Computed values

crystal; case; theory; remark; Arrhenius activation energy for desorption of the gaseous product at 250 °C [eV]; base-10 logarithm of the product desorption rate constant in s⁻¹ at 250 °C
Si(100)-2×1:H, with a single H on every dimer atom; "reaction [C4H9O3P]H* + Ru(EtCp)2 → [C4H9O3P]Ru(EtCp)* + EtCpH (Ru(EtCp)2 = bis(ethylcyclopentadienyl)ruthenium) at a full inhibitor layer of butylphosphonic acid (bound by BuPO3H2 + H* → PC4H10O3* + H2; 5.1 per nm²), less one molecule per cell,, 1.18 nm² slab cell, gas phase at 10 Pa"; transition-state theory on rev-vdW-DF2//r2SCAN+rVV10; "not checked against measurements; with estimated vibrations"; 0.93; 8.8